- N2 Sr1 Zr1 in R-3m, Zr_{Sr}^{0}, 52-atom simulation cell: r²SCAN mean outward shift of the defect site's first shell of neighbours -0.304 Å, largest shift of a host atom 0.309 Å
- AgAlS2 (silver aluminum sulfide) in Pna2_1, Se_{S} (site 2 of 2), sublattice concentration 1/16: r2SCAN+D3(BJ) substitution energy 0.52 eV
- Co3 Ni2 Pd1 in P4/mmm, (101) facet, 4.9 Å thick film: HSE06 magnetic moment 1.42 μB/atom
- Ge11 Sn1 in R3, V_{Sn}^{0}, 48-atom simulation cell: r²SCAN mean outward shift of the defect site's first shell of neighbours -0.408 Å, largest shift of a host atom 0.437 Å
- C1 Hf2 N1 in I4_1/amd, P_{N}, sublattice concentration 1/8: MACE-MPA-0 (machine-learned potential) substitution energy 3.17 eV
- Co7 Fe1 in P-6m2: HSE06 calculated band gap 0.00 eV
- As5 B1 Ga4 in I-4, V_{As}^{0} (next to 4 Ga), 40-atom simulation cell: HSE06 calculated widest gap near the Fermi level 0.903 eV, calculated gap between filled and empty levels 0.000 eV
- Ta2Cr2MoFe in C2/m: AM05 (remark: doubtful: it includes the strain energy of another functional's geometry) formation energy -0.06 eV/atom